When the (100) surface of In6PSb5 [C2] (6.8 Å film) is calculated with HSE06, the ionization energy is 5.1 eV.
We ran PBEsol+D3 on the (11-20) surface of Cd5SSe3Te [R3m] (8.6 Å film) and found that its ionization energy is 5.6 eV.
When a 2D slab of HfPt2S2Se4 [C2/m] (2 layers) is calculated with MS-PBEl, the ionization energy is 5.5 eV.
We ran HSE06 on the (110) surface of SrScCuTe3 [Cmcm] (8.0 Å film) and found that its ionization energy is 5.0 eV.
We ran LDA on a (001) thin film of RbAgS3 (rubidium silver sulfide) (about 10 Å thick (on the ordered crystal's own axes)) and found that its ionization energy is 4.8 eV.
When the (100) TlHBr2 surface [I4/mcm] (7.3 Å film) is calculated with TASK, the ionization energy is 6.6 eV.
We ran PBEsol on the (10-10) InGeO3 surface [P-31m] (13.9 Å film) and found that its ionization energy is 5.7 eV.
We ran PBEsol on the (10-11) surface of 4H-Ge [P63/mmc] (7.6 Å film, hydrogen-capped) and found that its ionization energy is 4.6 eV.
We ran PBEsol on the (110) K5H3F2 surface [C2/m] (14.6 Å film) and found that its ionization energy is 3.5 eV.
We ran r2SCAN on the (010) surface plane of Ba3MgGe2 (barium magnesium germanide) [Ibam] (23.0 Å film) and found that its ionization energy is 2.0 eV.
We ran LDA on the (001) surface of KGeTe3 [P-1] (19.6 Å film) and found that its ionization energy is 4.0 eV.
When the (001) BaSiF6 surface [Fm-3m] (12.8 Å film) is calculated with HISS+SOC, the ionization energy is 10.8 eV.
When the (100) surface plane of RbAgO2 (rubidium silver oxide) [Cmcm] (11.6 Å film) is calculated with HSE06, the ionization energy is 4.9 eV.
When the (100) CdGaNO surface [Pca21] (11.6 Å film) is calculated with HSE06, the ionization energy is 5.9 eV.
We ran r2SCAN on the (110) surface plane of FrRbMnF6 (francium rubidium manganese fluoride) [F-43m] (6.3 Å film) and found that its ionization energy is 7.6 eV.
When a sheet of SnTeS4 [Pmn21] (4 layers) is calculated with r2SCAN+D3(BJ), the ionization energy is 6.0 eV.
We ran PBEsol on the (11-20) surface plane of La2NiTiO6 (lanthanum nickel titanium oxide) [R-3] (5.6 Å film) (remark: not the ground state) and found that its ionization energy is 4.7 eV.
We ran r2SCAN on the (100) surface of NaAg2AsO4 [I-42m] (7.4 Å film) and found that its ionization energy is 5.9 eV.
When a 2D slab of CdAlCl4 (cadmium aluminum chloride) [P-1] (1 layer) is calculated with sX-LDA, the ionization energy is 7.0 eV.
We ran PBEsol on the (100) surface plane of PbSn4Se5 (lead tin selenide) [C2/m] (12.2 Å film) (remark: doubtful: the cells may differ in a second way, such as a distortion that only some of them made, so their differences needn't come from the stated change) and found that its ionization energy is 5.0 eV.
When the (11-20) surface of MgCu2Se2 [R-3m] (11.7 Å film) is calculated with HSE06, the ionization energy is 5.5 eV.
We ran HSE06 on the (001) surface plane of RbSb (rubidium antimonide) [P212121] (12.7 Å film) and found that its ionization energy is 2.4 eV.
When a 2D slab of SiTe [Cmc21] (1 layer) is calculated with r2SCAN+D4, the ionization energy is 4.6 eV.
We ran HLE16 on the (11-20) ordered Rb0.5K1.5NaAs surface [P3m1] (8.0 Å film) and found that its ionization energy is 2.4 eV.